Calculated properties

| Formula | Symmetry | Theory | Result |
|---|---|---|---|
| Hf₂BiP | R3m | DFT-r2SCAN | average Bader volume of Hf 15.1 Å^3; average Bader volume of Bi 31.8 Å^3; average Bader volume of P 23.2 Å^3 |
| Ta₂WFe | Fm-3m | DFT-r2SCAN | average Bader volume of Ta 14.7 Å^3; average Bader volume of W 19.5 Å^3; average Bader volume of Fe 13.7 Å^3 |
| Na₂RaU₂O₇ | I4/mmm | r2SCAN+U | average Bader volume of Na 8.8 Å^3; average Bader volume of Ra 25.8 Å^3; average Bader volume of U 15.7 Å^3; average Bader volume of O 16.8 Å^3 |
| Cd₃O₂ | Cc | DFT-r2SCAN | average Bader volume of Cd 18.4 Å^3; average Bader volume of O 13.9 Å^3 |